Computed values

At the r2SCAN+SOC level, Fe3Co4Zn (space group P4/mmm) shows a magnetocrystalline anisotropy coefficient of -0.47 MJ/m³, a MCA energy of -0.038 meV per magnetic atom and a magnetization due to electron spin of 1.88 T.